Simulation summary

Ti2N in P42/mnm, Si on Ti's site, rich limits set by the pure elements or spontaneous vacancies, ignoring other compounds; optB86b-vdW on r2SCAN geometries (remark: not checked against measurements); heat of solution of bulk silicon at the Ti-rich limit 3.11 eV; heat of solution of bulk silicon at the N-rich limit 0.93 eV
RuAl in Pm-3m, interstitial C, most stable site, C next to 2 Al and 4 Ru, C taken from CH4 with release of H2; r2SCAN+rVV10 on rescaled r2SCAN geometries (remark: not checked against measurements); heat of solution without zero-point correction 2.42 eV; solution energy including r2SCAN zero-point energy 1.87 eV
an extra Cu atom in amorphous La2Hf2O7, charge -1, Fermi level at mid-gap, mean over cells' lowest sites; DD-PBE0 on r2SCAN geometries (remark: not checked against measurements; a learned potential made the glass); solution energy relative to an isolated Cu atom -0.01 eV
Ir in Fm-3m, Na on Ir's site; DFT (r2SCAN) (remark: not checked against measurements); solution energy of Na relative to bulk Na 1.44 eV